- orthorhombic Hf2Ir3Ni3 in Pmmm: DFT-r2SCAN E_form -0.69 eV per atom
- KZrO3 in C2/m: MACE-MPA-0 (machine-learned potential) E_form -2.60 eV per atom